Calculations on orthorhombic Ca₄AgAuN₂ (Amm2) (m/n superlattice, m = 1, n = 1) with HSE03 yield a calculated bandgap of 0.0 eV.